First-principles data

| formula | method | remark | bond dissociation energy at 0 K [eV] |
|---|---|---|---|
| SiFClBr2 → SiClBr2 + F (gas phase) | r²SCAN-D4//ωB97X-D3(BJ) | not checked against measurements | 6.29 |
| gas-phase dissociation ZnMe(SiMe3) → ZnMe + SiMe3 | B2GP-PLYP-D3(BJ)//ωB97X-D3(BJ) | not checked against measurements | 2.86 |